Computed values

Sn_Te in ordered Mg₀.₇₅Cd₀.₂₅Te (P4̄3m, no. 215) (ordered phase of the alloy) was studied in DD-RSH-CAM, where its closest tin–tellurium distance, charge state +4 equals 2.94 Å, its displacement of Sn from the lattice site in charge state +4 equals 2.16 Å, its closest tin–cadmium distance, charge state +2 equals 2.85 Å, its displacement of Sn from the lattice site in charge state +2 equals 2.03 Å, its closest tin–cadmium distance, charge state 0 equals 2.79 Å and its displacement of Sn from the lattice site in charge state 0 equals 0.09 Å.